Simulation summary

Calculations on interstitial O in the Ru(10-10) subsurface (4.3 O/nm² adlayer (3 per cell), weakest-bound atom placed in its most stable position 2.15 to 4.3 Å beneath the surface, all others adsorbed) with r2SCAN+rVV10 on rescaled rev-vdW-DF2 geometries (remark: the same calculation in rev-vdW-DF2 missed its lab check on pure metals) yield an energy relative to O on the surface of 3.88 eV.

With RPBE on rescaled rev-vdW-DF2 geometries, we obtain for interstitial oxygen just below the Al/Co-terminated (110) surface of CoAl (4.4 O/nm² adlayer (3 per cell), weakest-bound atom placed in its most stable position 2.15 to 4.3 Å beneath the surface, all others adsorbed) (remark: the same calculation in rev-vdW-DF2 missed its lab check on pure metals; magnetic, but relaxed without spin) an energy relative to O on the surface of 3.15 eV.

Calculations on subsurface interstitial O under the Si-terminated hexagonal MoSi2(10-11) surface (the most weakly bound atom of an adsorbed layer of 9.8 O atoms/nm² (7 per cell), with the others left on the surface, most stable site 2.15 to 4.3 Å deep) with BEEF-vdW on rescaled rev-vdW-DF2 geometries (remark: the same calculation in rev-vdW-DF2 missed its lab check on pure metals; the layer reconstructs the surface, and other reconstructions may be lower) yield an energy relative to O on the surface of 3.62 eV.